DFT results

crystal  case  theory  result
atomic H adsorbed on Mo(110) precovered with 1.1 PhMe per nm²  A = 1.75 nm²  rev-vdW-DF2  shortest bond from adsorbate H to surface Mo 1.94 Å
Mo(CH3C(CH2)(CH3)N)((CH3)3CN)(N(CH3)2)2 adsorbed on Si-terminated Mo5Si3(110)  -  rev-vdW-DF2  shortest bond from adsorbate H to surface Mo 2.04 Å; longest C-C bond length within the adsorbate 1.54 Å; longest Mo-N bond length within the adsorbate 2.27 Å; longest C-N bond length within the adsorbate 1.52 Å